DFT results

## triclinic AgOF [P-1, #2]
r2SCAN shifted to the HSE06 gap results
589 nm refractive index along an indicatrix axis inclined at 33° to a: 1.92
real part of the refractive index at 589 nm with the electric field 36° off the b axis: 2.31
refractive index n for 589 nm light polarised at 24° to the c axis: 3.53

## tetragonal Ti5MnAl2 [I4/mmm, #139]
r2SCAN meta-GGA results
average Bader volume per Ti atom: 12.9 Å³
average Bader volume per Mn atom: 21.1 Å³
average Bader volume per Al atom: 20.3 Å³

## tetragonal ordered Ge0.5Si0.5O2 [I-4, #82]
r2SCAN meta-GGA results
O 2p electron count per atom (filled states): 5.1
VBM-referenced center of mass of the occupied O 2p partial DOS: -1.98 eV

## La6BiAs2Te3 [C2/m]
r2SCAN+rVV10 results
mean energy of the filled bismuth 6p states measured from the Fermi level: -2.26 eV
As 4s electron count per atom (filled states): 1.5
mean energy of the filled arsenic 4s states measured from the Fermi level: -10.60 eV
As 4p electron count per atom (filled states): 3.8
mean energy of the filled arsenic 4p states measured from the Fermi level: -2.64 eV
Te 5s electron count per atom (filled states): 1.6

## monoclinic La4CuIn [C2/c, #15]
r2SCAN meta-GGA results
real dielectric function ε_1(633 nm): -10
imaginary part of the relative permittivity at 633 nm: 21

## h-TmFeO3
r2SCAN+U results
rigidity modulus: 81.5 GPa
elastic modulus (E): 213 GPa
ν: 0.30
ρ_calc: 7.50 g/cm3
B: 180 GPa
universal elastic anisotropy index: 0.19
measured: TmFeO3 (Pnma): density 8.155 g/cm³ (single crystal, X-ray density, X-ray diffraction)

## orthorhombic Cs2OsO5 [Fmm2, #42]
r2SCAN+rVV10 results
conduction-band density-of-states effective mass: 4.4 m_e
electron effective density of states (Nc) at 300 K: 2.3e+20 cm^-3
energy of the next conduction band above the lowest one: 0.03 eV
effective mass (holes): 12 m_e
hole density-of-states effective mass: 8.0 m_e
hole effective density of states (Nv) at 300 K: 5.7e+20 cm^-3

## tetragonal Hf5Mn4Co [P4/mmm, #123]
r2SCAN meta-GGA results
rigidity modulus: 59.4 GPa
elastic modulus (E): 154 GPa
ν: 0.29
ρ_calc: 11.7 g/cm3
B: 123 GPa
universal elastic anisotropy index: 0.31

## Rb5LiNiSi2O8 [C2/c]
r2SCAN+U results
E above hull: 19 meV/atom
ρ_calc: 3.77 g/cm3

## monoclinic Li2Mn3SbO8 [C2/m, #12]
r2SCAN+U shifted to the HSE06 gap results
RI (long-wavelength limit): 2.03
optical permittivity ε_opt: 4.13
index of refraction n for 589 nm light: 2.14
zero-frequency electronic birefringence Δn(0): 0.189
optical anisotropy Δn (589 nm): 0.234
direct absorption edge (α = 1 μm⁻¹): 2.61 eV

## Sr8Mn3RuO16 [I4/mmm]
r2SCAN+U results
rigidity modulus: 76.3 GPa
elastic modulus (E): 192 GPa
ν: 0.26
ρ_calc: 5.47 g/cm3
B: 133 GPa
universal elastic anisotropy index: 0.04

## triclinic C10H17Cl3CuN4O [P-1, #2]
r2SCAN+rVV10 shifted to the HSE06 gap results
589 nm refractive index along an indicatrix axis inclined at 16° to a: 1.67
real part of the refractive index at 589 nm with the electric field 24° off the b axis: 1.70
refractive index n for 589 nm light polarised at 48° to the c axis: 1.74

## monoclinic Zn2SnTa2O8 [C2/c, #15]
r2SCAN meta-GGA results
Zn 3d electron count per atom (filled states): 9.9
VBM-referenced center of mass of the occupied Zn 3d partial DOS: -5.78 eV
Sn 5s electron count per atom (filled states): 1.8
VBM-referenced center of mass of the occupied Sn 5s partial DOS: -3.60 eV
Sn 5p electron count per atom (filled states): 0.9
VBM-referenced center of mass of the occupied Sn 5p partial DOS: -4.53 eV

## SrCPH6I3 [Pm]
r2SCAN meta-GGA results
principal component of the electric field gradient at the phosphorus site: 0.49 ×10²¹ V/m²
P quadrupolar asymmetry parameter η_Q: 0.05

## orthorhombic Rh3PtGa2 [Pmc21, #26]
r2SCAN meta-GGA results
DOS at the Fermi level (SOC included): 0.64 per eV per atom

## orthorhombic NbV4W3 [Pmmm, #47]
r2SCAN meta-GGA results
mean Bader charge on niobium atoms: 0.13 e
mean Bader charge on vanadium atoms: 0.62 e
mean Bader charge on tungsten atoms: -0.86 e

## monoclinic Sr2CrRuO6 [C2/m, #12]
r2SCAN+U results
mean atomic volume: 11.8 Å^3/atom

## tetragonal ordered Mg0.5Zn0.5Pd3 [P4/mmm, #123]
r2SCAN meta-GGA results
average imaginary part of the interband relative permittivity (800–2500 nm): 37

## alpha-ThSi2
r2SCAN meta-GGA results
C11: 163 GPa
C12: 85.6 GPa
C13: 87.4 GPa
C33: 153 GPa
C44: 42.2 GPa
C66: 76.7 GPa

## triclinic MnAlO3 [P-1, #2]
r2SCAN meta-GGA results
mean local plus induced spin moment per Mn atom: 3.94 μB

## triclinic C13H23N3O3 [P1, #1]
r2SCAN+rVV10 results
mean Bader charge on carbon atoms: 0.46 e
mean Bader charge on hydrogen atoms: 0.07 e
mean Bader charge on oxygen atoms: -1.26 e
mean Bader charge on nitrogen atoms: -1.30 e

## rhombohedral LaNiPt2Al4 [R-3m, #166]
r2SCAN meta-GGA results
remark: metallic, and in good metals electrons carry most of the heat
Pugh ratio (K/G): 2.66
longitudinal speed of sound: 4.50 km s⁻¹
shear wave velocity: 2.25 km s⁻¹
v_m: 2.53 km s⁻¹
Debye temperature (Θ_D): 290 K
lower limit of lattice thermal conductivity: 0.74 W/mK

## tetragonal CoPtSbO6 [P42nm, #102]
r2SCAN+U results
Co–O nearest-neighbor distance: 1.98 Å
Pt–O nearest-neighbor distance: 1.99 Å
Sb–O nearest-neighbor distance: 1.99 Å

## beta-USi2 [P6/mmm]
r2SCAN meta-GGA results
bare conduction-electron plasma energy E_p: 2.91 eV
lowest plasmon frequency: 16.67 eV
plasmonic FOM (−Re ε/Im ε) at 633 nm: 0.14
total solar absorptance of an opaque surface: 40 %
luminous transmittance of a 10 nm thick film: 23 %
average imaginary part of the interband relative permittivity (800–2500 nm): 50

## hexagonal Zr3Co2RuGa3 [P-62m, #189]
r2SCAN meta-GGA results
principal component of the electric field gradient at the zirconium site: 1.28 ×10²¹ V/m²
Zr quadrupolar asymmetry parameter η_Q: 0.22
Zr NQCC (absolute value): 5.43 MHz
frequency of the uppermost Zr NQR line: 1.61 MHz
principal component of the electric field gradient at the cobalt site: 8.31 ×10²¹ V/m²
Co quadrupolar asymmetry parameter η_Q: 0.00

## rhombohedral Li4Sn3S8 [R-3m, #166]
r2SCAN shifted to the HSE06 gap results
theoretical absorption onset energy minus bandgap: 0.71 eV
direct absorption edge (α = 10 μm⁻¹): 3.45 eV
direct absorption coefficient at 589 nm: 0.058 per μm
ideal PCE at 0.5 μm absorber thickness (direct transitions only): 10.0 %

## triclinic PdSe6Br2 [P-1, #2]
HSE06 hybrid DFT results
theoretical band gap: 1.62 eV

## trigonal MnThI6 [P-31m, #162]
r2SCAN+U+rVV10 results
formation enthalpy: -1.15 eV per atom

## monoclinic Sr2NiPaO6 [C2/m, #12]
r2SCAN+U results
mean Bader charge on strontium atoms: 1.62 e
mean Bader charge on nickel atoms: 1.48 e
mean Bader charge on protactinium atoms: 2.83 e
mean Bader charge on oxygen atoms: -1.26 e

## Na3CrV2Se6 [C2/m]
r2SCAN meta-GGA results
chromium site moment: 2.99 μB
vanadium site moment: 1.89 μB

## Mg2CoBr6 [P-31m]
r2SCAN+U+rVV10 shifted to the HSE06 gap results
direct absorption edge (α = 1 μm⁻¹): 3.95 eV
theoretical absorption onset energy minus bandgap: 0.09 eV
direct absorption edge (α = 10 μm⁻¹): 4.52 eV
direct absorption coefficient at 589 nm: 0.00 per μm
ideal PCE at 0.5 μm absorber thickness (direct transitions only): 0.0 %

## monoclinic AgTi2S4 [C2/m, #12]
r2SCAN meta-GGA results
principal component of the electric field gradient at the silver site: -2.98 ×10²¹ V/m²
Ag quadrupolar asymmetry parameter η_Q: 0.81
principal component of the electric field gradient at the titanium site: -1.61 ×10²¹ V/m²
Ti quadrupolar asymmetry parameter η_Q: 0.05
Ti NQCC (absolute value): 9.59 MHz
frequency of the uppermost Ti NQR line: 2.05 MHz